Computed values

| Formula | Space group | System | Method | Result |
|---|---|---|---|---|
| Sr3Pd2O6 | C2/c | at 600 K | r2SCAN | lattice thermal conductivity along the a axis within a single 100 nm grain 2.5 W/m-K; κ_L along b in a single 100 nm grain 1.6 W/m-K; c-axis κ_ph within one 100 nm crystallite 2.5 W/m-K |
| SrZrTeO6 | P-31c | - | r2SCAN | wavenumber of the highest-lying longitudinal polar phonon 720 cm⁻¹ |